DFT results

atomic H overlayer on Mo(111), H at a coverage of 9.7 × 10¹⁸ atoms m⁻²; RPBE on rescaled rev-vdW-DF2 geometries (remark: the same calculation in rev-vdW-DF2 missed its lab check on pure metals); E_ads per H atom (reference ½ H2 gas, exothermic < 0) -0.44 eV
atomic H overlayer on Pd(111), H at a coverage of 15.1 × 10¹⁸ atoms m⁻²; r2SCAN+rVV10 on rescaled rev-vdW-DF2 geometries (remark: the same calculation in rev-vdW-DF2 missed its lab check on pure metals); E_ads per H atom (reference ½ H2 gas, exothermic < 0) -0.61 eV
atomic H adlayer on the Al-terminated Al3Ti(110) surface, H at a coverage of 10.0 × 10¹⁸ atoms m⁻²; BEEF-vdW on rescaled rev-vdW-DF2 geometries (remark: the same calculation in rev-vdW-DF2 missed its lab check on pure metals); E_ads per H atom (reference ½ H2 gas, exothermic < 0) 0.02 eV
a layer of atomic H on the Si/Ti-terminated TiSi(210) surface, axes b < c < a, 10.3 H atoms/nm²; r2SCAN+rVV10 on rescaled rev-vdW-DF2 geometries (remark: the same calculation in rev-vdW-DF2 missed its lab check on pure metals); E_ads per H atom (reference ½ H2 gas, exothermic < 0) -0.14 eV
stepped Ru(10-15) with an adsorbed layer of atomic H, H at a coverage of 9.9 × 10¹⁸ atoms m⁻²; r2SCAN+rVV10 on rescaled rev-vdW-DF2 geometries (remark: the same calculation in rev-vdW-DF2 missed its lab check on pure metals); E_ads per H atom (reference ½ H2 gas, exothermic < 0) -0.68 eV